GGA-PBEsol run on Ba-substituted perovskite SrTiO3 (1 Ba on Sr sites per 4 formula units), (110) film at 0% biaxial strain, space group Pm, pseudocubic axes a ≤ b, single domain at 0 K and fixed strain (remark: the same calculation in r2SCAN+rVV10 missed its lab check; for one orientation of the dopants; seems to include a switch that may be irreversible; the cell is polar, so this may be a frozen ferroelectric's response; omits the quantum motion that keeps real SrTiO3 non-polar) finished: out-of-plane dielectric constant between fields of ±1 MV/cm = 333, field-induced polarization perpendicular to the film at 1 MV/cm, for the stiffer field polarity = 7.95 μC/cm2, out-of-plane energy storage density at 1 MV/cm (stiffer polarity) = 3.60 J/cm³
r2SCAN+rVV10 with PBEsol's Born charges and ε∞ run on perovskite SrTiO3 with 1 Ti for Sr and 1 Sr vacancy in 8 formula units, lowest arrangement found, stress-free, space group P1, pseudocubic axes a ≤ b ≤ c, single domain at 0 K and fixed strain (remark: this method missed its lab check; functionals give different space groups; seems to include a switch that may be irreversible; the cell is polar, so this may be a frozen ferroelectric's response; omits the quantum motion that keeps real SrTiO3 non-polar) finished: a-axis relative permittivity between −1 and +1 MV/cm = 88.2, polarization change ΔP along a under 1 MV/cm applied in the dielectrically stiffer sense = 5.13 μC/cm2, stored energy density ∫E dP from 0 to 1 MV/cm along a, in the stiffer sense = 2.28 J/cm³, induced polarization P_ind (1 MV/cm, E ∥ a, softer sense) = 10.30 μC/cm2, capacitive energy density at an a-axis electric field of 1 MV/cm with the softer polarity = 2.71 J/cm³
r2SCAN+rVV10 with PBEsol's Born charges and ε∞ run on perovskite CaTiO3 with 5 Zr for Ti in 8 formula units, one quasi-random cell, stress-free, space group P1, pseudocubic axes a ≤ b ≤ c, single domain at 0 K and fixed strain (remark: not checked against measurements; the cell is polar, so this may be a frozen ferroelectric's response; r2SCAN+rVV10 overestimates undoped CaTiO3's permittivity) finished: dielectric constant along b between fields of ±1 MV/cm = 50.2, induced dipole moment per unit volume along b at 1 MV/cm (dielectrically stiffer sense) = 4.29 μC/cm2, stored energy density at 1 MV/cm along the b axis for the stiffer field polarity = 2.12 J/cm³, ΔP_b from 0 to 1 MV/cm (E ∥ b, softer sense) = 4.42 μC/cm2, charged energy density for a b-axis field of 1 MV/cm with the dielectrically softer polarity = 2.21 J/cm³
GGA-PBEsol run on perovskite phase of SrTiO3, (110) film at +2% biaxial strain, space group Cc, pseudocubic axes a ≤ b, single domain at 0 K and fixed strain (remark: the same calculation in r2SCAN+rVV10 missed its lab check; seems to include a switch that may be irreversible; the cell is polar, so this may be a frozen ferroelectric's response; omits the quantum motion that keeps real SrTiO3 non-polar) finished: out-of-plane dielectric constant between fields of ±1 MV/cm = 282, out-of-plane induced polarization at 1 MV/cm = 24.88 μC/cm2, volumetric energy storage density (ESD) at 1 MV/cm applied across the film thickness = 6.83 J/cm³
LDA run on Al-substituted perovskite CaTiO3 (1 Al_Ti + 1 H_i per 8 f.u.), lowest-energy configuration found, zero stress, space group P1, pseudocubic axes a ≤ b ≤ c, single-domain response at 0 K and constant strain (remark: the same calculation in r2SCAN+rVV10 missed its lab check; the cell is polar, so this may be a frozen ferroelectric's response; r2SCAN+rVV10 overestimates undoped CaTiO3's permittivity) finished: dielectric constant along b between fields of ±1 MV/cm = 88.9, induced dipole moment per unit volume along b at 1 MV/cm (dielectrically stiffer sense) = 7.42 μC/cm2, stored energy density at 1 MV/cm along the b axis for the stiffer field polarity = 3.43 J/cm³, ΔP_b from 0 to 1 MV/cm (E ∥ b, softer sense) = 8.15 μC/cm2, charged energy density for a b-axis field of 1 MV/cm with the dielectrically softer polarity = 3.92 J/cm³
GGA-PBEsol run on perovskite phase of CaHfO3, (001) epilayer, biaxial strain +3%, SG P21/m, pseudocubic a ≤ b, single domain, T = 0 K, const. strain (remark: not checked against measurements) finished: out-of-plane dielectric constant between fields of ±1 MV/cm = 23.4, out-of-plane induced polarization at 1 MV/cm = 1.98 μC/cm2, volumetric energy storage density (ESD) at 1 MV/cm applied across the film thickness = 0.99 J/cm³
r2SCAN+rVV10 with PBEsol's Born charges and ε∞ run on CaTiO3 (perovskite, 8 f.u. cell, 4 Y in place of Ca, 4 Al in place of Ti), one quasi-random atomic arrangement, lattice vectors frozen at their stress-free values, symmetry P1, pseudo-cubic axes a, b, c from shortest to longest, one domain at 0 K (remark: this method missed its lab check; the perovskite cell's tilts and polarity may come from its cation order; the cell is polar, so this may be a frozen ferroelectric's response; r2SCAN+rVV10 overestimates undoped CaTiO3's permittivity) finished: a-axis relative permittivity between −1 and +1 MV/cm = 35.8, polarization change ΔP along a under 1 MV/cm applied in the dielectrically stiffer sense = 3.06 μC/cm2, stored energy density ∫E dP from 0 to 1 MV/cm along a, in the stiffer sense = 1.51 J/cm³, induced polarization P_ind (1 MV/cm, E ∥ a, softer sense) = 3.10 μC/cm2, capacitive energy density at an a-axis electric field of 1 MV/cm with the softer polarity = 1.54 J/cm³
LDA run on perovskite phase of BaSnO3, I4/mcm, relaxed at zero stress, pseudocubic axes a ≤ b ≤ c, monodomain, mechanically clamped response at 0 K (remark: not checked against measurements; its symmetry isn't settled) finished: dielectric constant along b between fields of ±1 MV/cm = 20.4, b-axis polarisation at 1 MV/cm relative to zero field = 1.72 μC/cm2, charged energy density for a b-axis field of 1 MV/cm = 0.86 J/cm³
LDA run on 8-formula-unit anatase TiO2 cell containing 1 substitutional Sc_Ti and 1 interstitial Li_i, lowest arrangement found, stress-free, space group Cmm2, the ideal anatase cell's axes a ≤ b, single domain at 0 K and fixed strain (remark: the same calculation in r2SCAN+rVV10 missed its lab check; functionals give different space groups; the cell is polar, so this may be a frozen ferroelectric's response) finished: dielectric constant along b between fields of ±1 MV/cm = 84.5, b-axis polarisation at 1 MV/cm relative to zero field = 7.39 μC/cm2, charged energy density for a b-axis field of 1 MV/cm = 3.28 J/cm³
LDA run on rutile TiO2 with 2 La for Ti and 1 O vacancy in 8 formula units, lowest arrangement found, (101) film clamped to the lattice of MoO2, space group P1, the ideal rutile cell's axes, single domain at 0 K and fixed strain (remark: the same calculation in r2SCAN+rVV10 missed its lab check; the rutile cell is probably only metastable; the rutile cell is partly reconstructed; for one orientation of the dopants; undoped rutile TiO2 comes out much too soft) finished: out-of-plane dielectric constant between fields of ±1 MV/cm = 27.2, out-of-plane induced polarization at 1 MV/cm = 2.32 μC/cm2, volumetric energy storage density (ESD) at 1 MV/cm applied across the film thickness = 1.16 J/cm³
LDA run on perovskite SrTiO3 with 1 W for Ti and 1 Sr vacancy in 4 formula units, lowest arrangement found, stress-free, space group P1, pseudocubic axes a ≤ b ≤ c, single domain at 0 K and fixed strain (remark: the same calculation in r2SCAN+rVV10 missed its lab check; the cell is polar, so this may be a frozen ferroelectric's response; omits the quantum motion that keeps real SrTiO3 non-polar) finished: a-axis relative permittivity between −1 and +1 MV/cm = 147, polarization change ΔP along a under 1 MV/cm applied in the dielectrically stiffer sense = 12.10 μC/cm2, stored energy density ∫E dP from 0 to 1 MV/cm along a, in the stiffer sense = 5.34 J/cm³, induced polarization P_ind (1 MV/cm, E ∥ a, softer sense) = 13.82 μC/cm2, capacitive energy density at an a-axis electric field of 1 MV/cm with the softer polarity = 6.05 J/cm³
LDA run on Al-substituted BaTiO3 perovskite (2 Al replacing Ti, 1 O vacancy, 8-f.u. cell), lowest arrangement found, stress-free, space group P4mm, pseudocubic axes a ≤ b ≤ c, single domain at 0 K and fixed strain (remark: the same calculation in r2SCAN+rVV10 missed its lab check; the cell is polar, so this may be a frozen ferroelectric's response) finished: dielectric constant along b between fields of ±1 MV/cm = 80.7, b-axis polarisation at 1 MV/cm relative to zero field = 7.05 μC/cm2, charged energy density for a b-axis field of 1 MV/cm = 3.31 J/cm³
r2SCAN+rVV10 with PBEsol's Born charges and ε∞ run on perovskite phase of SrTiO3, (111) film clamped to the lattice of SrVO3, space group P-1, pseudocubic axes a ≤ b ≤ c, single domain at 0 K and fixed strain (remark: this method missed its lab check; omits the quantum motion that keeps real SrTiO3 non-polar) finished: out-of-plane dielectric constant between fields of ±1 MV/cm = 223, out-of-plane induced polarization at 1 MV/cm = 19.66 μC/cm2, volumetric energy storage density (ESD) at 1 MV/cm applied across the film thickness = 7.33 J/cm³
LDA run on perovskite phase of BaTiO3, (001) film clamped to the lattice of SrRuO3, space group P4mm, pseudocubic axes a ≤ b, single domain at 0 K and fixed strain (remark: the same calculation in r2SCAN+rVV10 missed its lab check; the cell is polar, so this may be a frozen ferroelectric's response) finished: out-of-plane dielectric constant between fields of ±1 MV/cm = 26.1, field-induced polarization perpendicular to the film at 1 MV/cm, for the stiffer field polarity = 2.15 μC/cm2, out-of-plane energy storage density at 1 MV/cm (stiffer polarity) = 1.08 J/cm³
LDA run on rocksalt MgO, stress-free, space group Fm-3m, pseudocubic axes a ≤ b ≤ c, single domain at 0 K and fixed strain (remark: not checked against measurements; r2SCAN+rVV10 misses the rise in permittivity seen in real (Be,Mg)O films) finished: dielectric constant along c between fields of ±1 MV/cm = 9.40, P_ind along c (E = 1 MV/cm) = 0.74 μC/cm2, c-axis energy storage density (ESD) at 1 MV/cm = 0.37 J/cm³
LDA run on rutile TiO2 supercell (8 formula units) with 1 In and 1 P substituting for Ti atoms, most stable configuration found, fully relaxed cell, monoclinic Cm, parent rutile axes with a ≤ b, monodomain, constant strain, T = 0 K (remark: the same calculation in r2SCAN+rVV10 missed its lab check; the cell is polar, so this may be a frozen ferroelectric's response; undoped rutile TiO2 comes out much too soft) finished: dielectric constant along b between fields of ±1 MV/cm = 104, induced dipole moment per unit volume along b at 1 MV/cm (dielectrically stiffer sense) = 8.07 μC/cm2, stored energy density at 1 MV/cm along the b axis for the stiffer field polarity = 3.85 J/cm³, ΔP_b from 0 to 1 MV/cm (E ∥ b, softer sense) = 10.12 μC/cm2, charged energy density for a b-axis field of 1 MV/cm with the dielectrically softer polarity = 5.05 J/cm³
GGA-PBEsol run on rutile TiO2 with 2 Sc for Ti and 1 O vacancy in 8 formula units, lowest arrangement found, (101) film clamped to the lattice of MoO2, space group P1, the ideal rutile cell's axes, single domain at 0 K and fixed strain (remark: the same calculation in r2SCAN+rVV10 missed its lab check; undoped rutile TiO2 comes out much too soft) finished: out-of-plane dielectric constant between fields of ±1 MV/cm = 39.4, field-induced polarization perpendicular to the film at 1 MV/cm, for the stiffer field polarity = 3.37 μC/cm2, out-of-plane energy storage density at 1 MV/cm (stiffer polarity) = 1.67 J/cm³
LDA run on RP-phase Sr5Ti4O13, (001) film at 0% biaxial strain, space group Ccce, the ideal Ruddlesden-Popper cell's axes a ≤ b, single domain at 0 K and fixed strain (remark: the same calculation in r2SCAN+rVV10 missed its lab check; functionals disagree on whether it's polar) finished: out-of-plane dielectric constant between fields of ±1 MV/cm = 44.1, out-of-plane induced polarization at 1 MV/cm = 3.82 μC/cm2, volumetric energy storage density (ESD) at 1 MV/cm applied across the film thickness = 1.90 J/cm³
LDA run on In/Sb co-substituted anatase TiO2 with 2 In and 2 Sb on the Ti sublattice per 8 f.u., minimum-energy configuration among those examined, no residual stress, sp. gr. P2221, anatase parent-cell axes (a ≤ b), monodomain at constant strain and 0 K (remark: the same calculation in r2SCAN+rVV10 missed its lab check) finished: dielectric constant along b between fields of ±1 MV/cm = 19.5, b-axis polarisation at 1 MV/cm relative to zero field = 1.64 μC/cm2, charged energy density for a b-axis field of 1 MV/cm = 0.82 J/cm³
LDA run on perovskite CaTiO3 with 2 Sc for Ti and 1 O vacancy in 8 formula units, lowest arrangement found, stress-free, space group P1, pseudocubic axes a ≤ b ≤ c, single domain at 0 K and fixed strain (remark: the same calculation in r2SCAN+rVV10 missed its lab check; the cell is polar, so this may be a frozen ferroelectric's response; r2SCAN+rVV10 overestimates undoped CaTiO3's permittivity) finished: dielectric constant along b between fields of ±1 MV/cm = 53.8, induced dipole moment per unit volume along b at 1 MV/cm (dielectrically stiffer sense) = 4.65 μC/cm2, stored energy density at 1 MV/cm along the b axis for the stiffer field polarity = 2.34 J/cm³, ΔP_b from 0 to 1 MV/cm (E ∥ b, softer sense) = 4.69 μC/cm2, charged energy density for a b-axis field of 1 MV/cm with the dielectrically softer polarity = 2.36 J/cm³
GGA-PBEsol run on Hf-substituted anatase TiO2 (1 Hf on Ti sites per 8 formula units), (101) film at -2% biaxial strain, space group Cm, the ideal anatase cell's axes, single domain at 0 K and fixed strain (remark: the same calculation in r2SCAN+rVV10 missed its lab check; the cell is polar, so this may be a frozen ferroelectric's response) finished: out-of-plane dielectric constant between fields of ±1 MV/cm = 78.5, field-induced polarization perpendicular to the film at 1 MV/cm, for the stiffer field polarity = 5.86 μC/cm2, out-of-plane energy storage density at 1 MV/cm (stiffer polarity) = 2.81 J/cm³
r2SCAN+rVV10 with PBEsol's Born charges and ε∞ run on Zr-substituted perovskite SrTiO3 (4 Zr on Ti sites per 8 formula units), one quasi-random cell, stress-free, space group Cc, pseudocubic axes a ≤ b ≤ c, single domain at 0 K and fixed strain (remark: this method missed its lab check; seems to include a switch that may be irreversible; the cell is polar, so this may be a frozen ferroelectric's response; omits the quantum motion that keeps real SrTiO3 non-polar) finished: a-axis relative permittivity between −1 and +1 MV/cm = 134, polarization change ΔP along a under 1 MV/cm applied in the dielectrically stiffer sense = 5.27 μC/cm2, stored energy density ∫E dP from 0 to 1 MV/cm along a, in the stiffer sense = 2.49 J/cm³, induced polarization P_ind (1 MV/cm, E ∥ a, softer sense) = 18.25 μC/cm2, capacitive energy density at an a-axis electric field of 1 MV/cm with the softer polarity = 4.42 J/cm³
GGA-PBEsol run on perovskite SrTiO3 with 1 Ga for Ti and 1 Nb for Ti in 8 formula units, lowest arrangement found, stress-free, space group P1, pseudocubic axes a ≤ b ≤ c, single domain at 0 K and fixed strain (remark: the same calculation in r2SCAN+rVV10 missed its lab check; seems to include a switch that may be irreversible; the cell is polar, so this may be a frozen ferroelectric's response; omits the quantum motion that keeps real SrTiO3 non-polar) finished: dielectric constant along c between fields of ±1 MV/cm = 196, field-induced polarization at 1 MV/cm along c (stiffer field polarity) = 10.78 μC/cm2, stored energy density U for a 1 MV/cm field in the less polarizable sense of the c axis = 4.23 J/cm³, field-induced polarization at 1 MV/cm along c (softer field polarity) = 23.71 μC/cm2, ESD at 1 MV/cm (along c, softer polarity) = 4.94 J/cm³
r2SCAN+rVV10 with PBEsol's Born charges and ε∞ run on Sn-substituted perovskite BaTiO3 (1 Sn on Ti sites per 8 formula units), R3m, relaxed at zero stress, pseudocubic axes a ≤ b ≤ c, monodomain, mechanically clamped response at 0 K (remark: this method missed its lab check; the cell is polar, so this may be a frozen ferroelectric's response) finished: dielectric constant along c between fields of ±1 MV/cm = 40.9, field-induced polarization at 1 MV/cm along c (stiffer field polarity) = 3.08 μC/cm2, stored energy density U for a 1 MV/cm field in the less polarizable sense of the c axis = 1.50 J/cm³, field-induced polarization at 1 MV/cm along c (softer field polarity) = 3.99 μC/cm2, ESD at 1 MV/cm (along c, softer polarity) = 2.11 J/cm³